DFT results

The Y_La-N_O associate in hexagonal La2O3 (charge 0, spin 1/2, on the O site with 6 La at a mean 2.73 Å, about Cs symmetry, nucleus: La with 6 O at 2.35 to 2.73 Å and 1 N at 2.87 Å, 2.87 Å from the atom with the most spin) was studied in PBEsol on HSE06 geometries (remark: the isotropic part lacks core polarization), where its ¹³⁹La isotropic hyperfine coupling constant equals -15.4 MHz and its axial component T of the ¹³⁹La A-tensor (A∥ = a_iso + 2T) equals 2.53 MHz.